Computed values

Q: What does r2SCAN on r2SCAN+rVV10 geometries give for a free-standing brookite TiO2 nanosheet with (001) faces and 10 cation layers (indices in the a, b, c = 9.2, 5.4, 5.1 Å setting, adsorbate-free) (remark: not checked against measurements)?
A: The surface energy (mean of both faces) is 1.15 J/m2 and the magnitude of the difference between its faces' vacuum levels is 0.00 eV.

Q: What does PBEsol on r2SCAN+rVV10 geometries give for a free-standing (110) slab of polar orthorhombic (Pca21) Hf0.5Zr0.5O2 with 8 cation layers (P ∥ c, alternating Hf/Zr planes, ε_biaxial = -1.5%, clean) (remark: not checked against measurements)?
A: The surface energy (mean of both faces, relative to the equally strained crystal) is 1.67 J/m2, the energy relative to the bulk monoclinic (P21/c) phase without strain is 538.2 meV per cation, the energy of the equally strained crystal that it was cut from relative to the bulk monoclinic (P21/c) phase without strain is 73.2 meV per cation and the magnitude of the difference between its faces' vacuum levels is 0.01 eV.

Q: What does optB88-vdW//rev-vdW-DF2 give for the (100) facet of dinickel silicide (Ni2Si) [Pnma] (outer planes as cut: Ni/Ni/Si/Si at depths of 0.0/0.6/0.9/1.2 Å, axes: 5.0 × 3.7 × 7.0 Å) (remark: not checked against measurements)?
A: The surface energy is 1.81 J/m2.

Q: What does PBEsol on r2SCAN+rVV10 geometries give for a substrate-free HfO2 film 6 cation layers thick, cut parallel to the (110) plane of the monoclinic P21/c crystal (pristine surface) (remark: not checked against measurements)?
A: The surface energy (mean of both faces) is 1.52 J/m2, the energy relative to the bulk monoclinic (P21/c) phase is 598.5 meV per cation and the magnitude of the difference between its faces' vacuum levels is 0.00 eV.

Q: What does PBEsol on r2SCAN+rVV10 geometries give for an unsupported (100) nanosheet of 8 cation layers taken from cubic rock-salt ZnO (Fm-3m) (pristine surface) (remark: not checked against measurements)?
A: The surface energy (mean of both faces) is 0.74 J/m2, the energy relative to the bulk wurtzite (P63mc) phase is 330.7 meV per cation, the energy of the crystal that it was cut from relative to the bulk wurtzite (P63mc) phase is 226.5 meV per cation and the magnitude of the difference between its faces' vacuum levels is 0.00 eV.

Q: What does r2SCAN on r2SCAN+rVV10 geometries give for a free-standing (001) film of 2 cation layers cut from monoclinic (P21/c) ZrO2 (with 2 × (O replaced by 2 F) on each face per 27 Å² cell) (remark: not checked against measurements)?
A: The surface energy (mean of both faces, relative to the crystal and free HF and H2O at 0 K) is -1.12 J/m2, the energy relative to the bulk monoclinic (P21/c) phase and free HF and H2O at 0 K is -938.9 meV per cation, the energy change from the bare film (per O replaced by 2 F, taking up HF and giving off H2O, negative if favorable) is -2.453 eV and the magnitude of the difference between its faces' vacuum levels is 0.00 eV.

Q: What does RPBE//rev-vdW-DF2 give for the (210) facet of hafnium monosilicide (HfSi) [Pnma] (outer planes as cut: Hf2/Hf2/Si2/Si2 at depths of 0.0/0.5/0.7/2.4 Å, axes: 6.9 × 3.8 × 5.2 Å) (remark: not checked against measurements)?
A: The surface energy (at mid-range chemical potentials) is 2.62 J/m2.

Task: estimate the LDA on r2SCAN+rVV10 geometries result for a freestanding 10-cation-layer (010) slab cleaved from bulk C2/m β-Ga2O3 (indexing cell 12.2 Å × 3.0 Å × 5.8 Å, H2O uptake of 4 per 69 Å² per side) (remark: the same calculation in r2SCAN+rVV10 missed its lab check).
Answer: surface energy (mean of both faces, relative to the crystal and free H2O at 0 K) -0.20 J/m2 and energy change from the bare film (per H2O taken up, negative if favorable) -1.958 eV